Calculated properties

* gas-phase dissociation MgH(NMe2) → Mg(NMe2) + H: CCSD(T)//ωB97X-D3(BJ) (remark: not checked against measurements) energy required to break the bond at T = 0 K 2.97 eV